Simulation summary

Crystal & Space group & System & Functional & Result \\
\hline
CV₂ & P-3m1 & uniaxial strain ∥ [0001]: +1% & DFT (LDA) & density of states within about 0.2 eV of the Fermi energy 0.548 states/eV per atom; Fermi-surface average of v_F 2.037 10⁵ m/s \\
Ba2Al6BiSb & Amm2 & - & hybrid DFT (HSE06) & density of states within about 0.2 eV of the Fermi energy 0.310 states/eV per atom \\
PdTi₆As₂ & P-62m & - & DFT (LDA) & density of states within about 0.2 eV of the Fermi energy 0.798 states/eV per atom \\
PdRuHf₂ & P4/mmm & - & hybrid DFT (HSE06) & density of states within about 0.2 eV of the Fermi energy 0.549 states/eV per atom; Fermi-surface average of v_F 5.566 10⁵ m/s \\